First-principles data

At the RPBE//r2SCAN+rVV10 level, the etch step *In + *OH + HBr(g) → *In-Br + H2O(g) (HBr turning OH into H2O, with its Br going to In; once the site has reacted with 1 HBr) on clean a-InGaZnO4 (1.16 nm² supercell) (remark: not checked against measurements; one patch of a glass that a learned potential made; the reference surface relaxed to a lower form) shows an activation barrier relative to the adsorbed state of 0.32 eV and a saddle-point energy relative to the separated reactants of 0.16 eV.